{"compound": "Ba₄Au₃Sn₂₀", "space_group": "R3m, No. 160", "method": "r2SCAN", "magnetic moment per atom [Bohr magnetons per atom]": 0.00}